Within LDA, monoclinic P21/c HfO2 co-doped with In (6.25%) and Ta (6.25%) on the cation sublattice (cell and ions relaxed to zero stress, single Hf28In2Ta2O64 SQS cell) is found to have a mean strain-clamped static permittivity, electronic plus ionic of 18.0, a lowest principal static dielectric constant at constant strain of 14.6, a middle principal static relative permittivity at fixed strain of 18.8 and an ε_max^S (static, largest principal value) of 20.6.
An O atom (bonded to 2 In and 2 Ga; 2.22 Å from the defect) at an O vacancy (charge +2; the missing O was bonded to 2 In and 1 Ga; nearest metals Ga at 2.1 Å, In at 2.4 Å, In at 2.7 Å, Ga at 3.0 Å and Ga at 3.4 Å) in amorphous In-Ga oxide (In:Ga = 1:2) was studied in r²SCAN (remark: such values missed their lab check; a learned potential made the glass), where its ¹⁷O quadrupole coupling constant (C_Q) equals 2.10 MHz and its quadrupolar asymmetry parameter η_Q equals 0.84.
Ge-doped InGaZnO4 (R3m, 25% of Ga sites substituted, 3.1×10²¹ cm⁻³) (crystal with separate Ga and Zn layers, periodically repeated neutral dopants, lattice parameters fixed at the undoped r2SCAN values) was studied in r²SCAN (remark: not checked against measurements), where its average linear lattice strain if the cell were allowed to relax equals 0.364 %, its Δc/c upon cell relaxation equals 0.052 %, its lattice strain ε_⊥c for an unconstrained cell equals 0.519 %, its linear lattice dilation per unit dopant density equals 1.19 Å3 and its computed strain-only band gap change ΔE_g on doping equals -0.034 eV.
Within rev-vdW-DF2, Si_Al in NiAl(100) (Al-terminated, top-plane site) (remark: this method missed its lab check on pure metals; the clean slab may be magnetic) is found to have a Si-for-Al substitution energy vs. solid silicon and aluminum of 0.33 eV.